Calculated properties

- pair of bare Co(0001) and, as its reference, amorphous SiO2 with 4.1 OH/nm², initial uptake of (2,4-dimethylpentadienyl)(ethylcyclopentadienyl)ruthenium with no inhibitor, under 10 Pa of precursor: transition-state theory on optB88-vdW//r2SCAN+rVV10 (no better than guessing on published processes) (remark: r2SCAN+rVV10 missed its lab check on sticking probabilities; first steps on ideal surfaces, not a film's selectivity; one patch of a glass that a learned potential made; the slab has a lower form; this approach missed its lab check on selectivity; uptake on SiO2 is rough) orders of magnitude by which uptake on Co(0001) is faster than on SiO2 at 250 °C 4.3, orders of magnitude by which uptake on Co(0001) is faster than on SiO2 at 350 °C 3.2